Computed values

Crystal  Case  Theory  Remark  Result
the gas-phase reaction Hf(CH3O)(MeCp)2(CH3) + Si(NH2)4 → Hf(CH3O)(MeCp)2(NH2) + Si(CH3)(NH2)3  second reactant: a molecular model of an amino group; surface modeled: silicon nitride  PW6B95-D3(BJ)//ωB97X-D3(BJ)  not checked against measurements  ΔH$_r$(T = 298 K) -17.3 kJ mol⁻¹
the gas-phase addition WO2Cl2 + H2 → WH(O)(OH)Cl2  -  ωB97M-V//ωB97X-D3(BJ)  not checked against measurements  ΔH$_r$(T = 298 K) 33.0 kJ mol⁻¹; Gibbs free energy of the products relative to the reactants at 100 °C and 1 bar 71.3 kJ mol⁻¹; Gibbs free energy of the products relative to the reactants at 200 °C and 1 bar 81.8 kJ mol⁻¹; Gibbs free energy of the products relative to the reactants at 300 °C and 1 bar 92.4 kJ mol⁻¹; Gibbs free energy of the products relative to the reactants at 400 °C and 1 bar 103.0 kJ mol⁻¹
gas-phase reaction SiH$_2$Cl$_2$ + (CH$_3$)$_3$CNH$_2$ → SiH$_2$ClNHC(CH$_3$)$_3$ + HCl  -  PBE0-D3(BJ)//ωB97X-D3(BJ)  -  ΔH$_r$(T = 298 K) 24.1 kJ mol⁻¹
formation of SiH$_2$ISiH$_2$I from SiH$_2$I$_2$ and SiH$_2$ via gas-phase insertion  -  ωB97M-V//ωB97X-D3(BJ)  -  ΔH$_r$(T = 298 K) -226.0 kJ mol⁻¹; Gibbs free energy of the products relative to the reactants at 100 °C and 1 bar -167.1 kJ mol⁻¹; Gibbs free energy of the products relative to the reactants at 200 °C and 1 bar -150.6 kJ mol⁻¹; Gibbs free energy of the products relative to the reactants at 300 °C and 1 bar -134.2 kJ mol⁻¹; Gibbs free energy of the products relative to the reactants at 400 °C and 1 bar -117.7 kJ mol⁻¹
gas-phase reaction H2O + SiCl(OSiH3)3 → HCl + Si(OH)(OSiH3)3  second reactant: a molecular model of a chloride; surface modeled: silica  PBE0-D3(BJ)//ωB97X-D3(BJ)  not checked against measurements  ΔH$_r$(T = 298 K) -8.3 kJ mol⁻¹
the gas-phase reaction MoOF4 + Si(OH)2(OSiH3)2 → Mo(OSi(OH)(OSiH3)2)(OH)F4  second reactant: a molecular model of a geminal silanol; surface modeled: silica  r2SCAN-D4//ωB97X-D3(BJ)  not checked against measurements  ΔH$_r$(T = 298 K) -10.0 kJ mol⁻¹
gas-phase reaction Pt(CH3)3Cp → Pt(cyclo[CCHCHCHCH])(CH3)2 + CH4  -  PBE0-D3(BJ)  not checked against measurements  ΔH$_r$(T = 298 K) 168.2 kJ mol⁻¹; reaction entropy at 298 K and 1 bar 143 J/(mol K)
the gas-phase reaction InH2(nPr) → InH3 + propene  -  ωB97M-V//PBE0-D3(BJ)  not checked against measurements  298 K reaction enthalpy 89.1 kJ mol⁻¹; free energy change ΔG for the reaction at 298 K, 1 bar 48 kJ mol⁻¹; free energy change ΔG for the reaction at 500 K, 1 bar 20 kJ mol⁻¹; free energy change ΔG for the reaction at 700 K, 1 bar -9 kJ mol⁻¹
addition MoO$_2$Cl$_2$(g) + CH$_3$OH(g) → MoO(CH$_3$O)(OH)Cl$_2$(g)  -  r2SCAN-D4//ωB97X-D3(BJ)  not checked against measurements  ΔH$_r$(T = 298 K) -42.1 kJ mol⁻¹
gas-phase oxidative addition of NH$_3$ to Rh(Me-amd)(CO)$_2$ to give RhH(Me-amd)(NH$_2$)(CO)$_2$  Me-amd: N,N'-dimethylacetamidinate  PW6B95-D3(BJ)//ωB97X-D3(BJ)  the same calculation in ωB97M-V missed its lab check on transition metals' reaction enthalpies; a species has a lower, rearranged form  ΔH$_r$(T = 298 K) 118.3 kJ mol⁻¹
formation of Rh(SiH$_2$Cl)(CO)$_2$ from RhCl(CO)$_2$ and SiH$_2$ via gas-phase insertion  -  ωB97M-V//ωB97X-D3(BJ)  this method missed its lab check on transition metals' reaction enthalpies; the bond is only partly broken in the product  ΔH$_r$(T = 298 K) -301.9 kJ mol⁻¹; Gibbs free energy of the products relative to the reactants at 100 °C and 1 bar -240.2 kJ mol⁻¹; Gibbs free energy of the products relative to the reactants at 200 °C and 1 bar -223.2 kJ mol⁻¹; Gibbs free energy of the products relative to the reactants at 300 °C and 1 bar -206.4 kJ mol⁻¹; Gibbs free energy of the products relative to the reactants at 400 °C and 1 bar -189.6 kJ mol⁻¹
the gas-phase abstraction IrCl3 + SiH3 → IrCl2 + SiH3Cl  -  r2SCAN-D4//ωB97X-D3(BJ)  the same calculation in ωB97M-V missed its lab check on transition metals' reaction enthalpies; strong spin-orbit coupling is left out  ΔH$_r$(T = 298 K) -184.6 kJ mol⁻¹
the gas-phase ligand exchange MoOCl3 + SiH3N(CH3)2 → MoO(N(CH3)2)Cl2 + SiH3Cl  -  CCSD(T)//ωB97X-D3(BJ)  not checked against measurements  ΔH$_r$(T = 298 K) -50.2 kJ mol⁻¹
gas-phase reaction Cu(dmap)2 + H2O → Cu(OH)(dmap) + Hdmap  dmap: 1-dimethylamino-2-propoxo  ωB97M-V//PBE0-D3(BJ)  not checked against measurements  298 K reaction enthalpy 90.9 kJ mol⁻¹; free energy change ΔG for the reaction at 298 K, 1 bar 70 kJ mol⁻¹; free energy change ΔG for the reaction at 500 K, 1 bar 56 kJ mol⁻¹; free energy change ΔG for the reaction at 700 K, 1 bar 41 kJ mol⁻¹
the gas-phase protolysis SiCl(CH3)3 + HI → SiI(CH3)3 + HCl  -  CCSD(T)//ωB97X-D3(BJ)  -  ΔH$_r$(T = 298 K) 12.6 kJ mol⁻¹
the gas-phase reaction Ge(OtBu)2 → Ge(OH)(OtBu) + Me2C=CH2  -  r2SCAN-D4//PBE0-D3(BJ)  not checked against measurements  298 K reaction enthalpy 57.2 kJ mol⁻¹
gas-phase reaction RuCpEt(CO)2 → RuCpH(CO)2 + C2H4  -  r2SCAN-D4//PBE0-D3(BJ)  not checked against measurements  298 K reaction enthalpy 69.4 kJ mol⁻¹
gas-phase reaction Pb(OiPr)4 → PbH(OiPr)3 + Me2CO  -  ωB97M-V//PBE0-D3(BJ)  not checked against measurements  298 K reaction enthalpy 38.1 kJ mol⁻¹; free energy change ΔG for the reaction at 298 K, 1 bar -22 kJ mol⁻¹; free energy change ΔG for the reaction at 500 K, 1 bar -65 kJ mol⁻¹; free energy change ΔG for the reaction at 700 K, 1 bar -108 kJ mol⁻¹
the gas-phase oxidative addition Rh(acac) + CH3OH → RhH(CH3O)(acac)  acac: acetylacetonate  ωB97M-V//ωB97X-D3(BJ)  this method missed its lab check on transition metals' reaction enthalpies; a ground state's spin is unsure  ΔH$_r$(T = 298 K) -89.6 kJ mol⁻¹; Gibbs free energy of the products relative to the reactants at 100 °C and 1 bar -18.5 kJ mol⁻¹; Gibbs free energy of the products relative to the reactants at 200 °C and 1 bar 0.6 kJ mol⁻¹; Gibbs free energy of the products relative to the reactants at 300 °C and 1 bar 19.4 kJ mol⁻¹; Gibbs free energy of the products relative to the reactants at 400 °C and 1 bar 38.1 kJ mol⁻¹
gas-phase reaction SrCp2 + H2O → SrCp(OH) + CpH  -  ωB97M-V//PBE0-D3(BJ)  not checked against measurements  298 K reaction enthalpy 65.8 kJ mol⁻¹; free energy change ΔG for the reaction at 298 K, 1 bar 61 kJ mol⁻¹; free energy change ΔG for the reaction at 500 K, 1 bar 57 kJ mol⁻¹; free energy change ΔG for the reaction at 700 K, 1 bar 53 kJ mol⁻¹
the gas-phase protolysis IrF6 + HN(CH3)2 → Ir(N(CH3)2)F5 + HF  -  ωB97M-V//ωB97X-D3(BJ)  this method missed its lab check on transition metals' reaction enthalpies; spin-contaminated; strong spin-orbit coupling is left out  ΔH$_r$(T = 298 K) -191.8 kJ mol⁻¹; Gibbs free energy of the products relative to the reactants at 100 °C and 1 bar -188.3 kJ mol⁻¹; Gibbs free energy of the products relative to the reactants at 200 °C and 1 bar -187.4 kJ mol⁻¹; Gibbs free energy of the products relative to the reactants at 300 °C and 1 bar -186.7 kJ mol⁻¹; Gibbs free energy of the products relative to the reactants at 400 °C and 1 bar -186.1 kJ mol⁻¹
gas-phase reaction WOI2 → WI2 + O  -  ωB97M(2)//PBE0-D3(BJ)  not checked against measurements  ΔH$_r$(T = 298 K) 755.1 kJ mol⁻¹
the gas-phase reaction Al(N(CH3)2)2Cp → AlH(N(CH3)2)Cp + CH3NCH2  -  rev-vdW-DF2//PBE0-D3(BJ)  not checked against measurements  ΔH$_r$(T = 298 K) 129.8 kJ mol⁻¹
gas-phase reaction ZrCp(NMe2)3 + NH3 → Zr(NH2)(NMe2)3 + CpH  -  ωB97M(2)//PBE0-D3(BJ)  not checked against measurements  298 K reaction enthalpy 103.0 kJ mol⁻¹
addition MoO$_2$Cl$_2$(g) + Si$_2$H$_6$(g) → Mo(SiH$_3$O)$_2$Cl$_2$(g)  -  CCSD(T)//ωB97X-D3(BJ)  not checked against measurements  ΔH$_r$(T = 298 K) -138.6 kJ mol⁻¹
CuCl + N$_2$H$_4$ → Cu(NH$_2$)$_2$Cl (gas phase, oxidative addition)  -  PBE0-D3(BJ)//ωB97X-D3(BJ)  the same calculation in ωB97M-V missed its lab check on transition metals' reaction enthalpies; spin-contaminated  ΔH$_r$(T = 298 K) -27.6 kJ mol⁻¹
gas-phase reaction RuOF → RuO + F  -  ωB97M-V//PBE0-D3(BJ)  not checked against measurements; a ground state's spin is unsure; spin-orbit coupling is treated only roughly  ΔH$_r$(T = 298 K) 468.7 kJ mol⁻¹
the gas-phase reaction CH3C(CH2)CCH → CH2CCCH + CH3  -  optB88-vdW//PBE0-D3(BJ)  -  ΔH$_r$(T = 298 K) 347.2 kJ mol⁻¹
gas-phase reaction PH2(tBu) + H2O → PH(tBu)(OH) + H2  -  r2SCAN-D4//PBE0-D3(BJ)  not checked against measurements  298 K reaction enthalpy 4.7 kJ mol⁻¹
gas-phase reaction Hf(CH3O)(MeCp)2(CH3) + SiH3OH → Hf(OSiH3)(MeCp)2(CH3) + CH3OH  second reactant: a molecular model of a lone silanol, in its smallest model; surface modeled: silica  PBE0-D3(BJ)//ωB97X-D3(BJ)  not checked against measurements  ΔH$_r$(T = 298 K) -24.9 kJ mol⁻¹
the gas-phase reaction cyclo[CH(SiH3)CHCHCHCH] → cyclo[C(SiH3)CHCHCHCH] + H  -  CCSD(T)//PBE0-D3(BJ)  not checked against measurements  ΔH$_r$(T = 298 K) 352.1 kJ mol⁻¹
gas-phase abstraction Sc(MeCp)3 + H → Sc(cyclo[C(CH2)CHCHCHCH])(MeCp)2 + H2  -  PW6B95-D3(BJ)//ωB97X-D3(BJ)  the same calculation in ωB97M-V missed its lab check on transition metals' reaction enthalpies  ΔH$_r$(T = 298 K) -84.9 kJ mol⁻¹